| Compound | Space group | Functional | Electron effective mass m* [m_0] |
|---|---|---|---|
| In2GaP3 | Cc, monoclinic | DFT-LDA | 0.07 |
| Li2PbWO6 | P4/m, tetragonal | r2SCAN meta-GGA | 0.21 |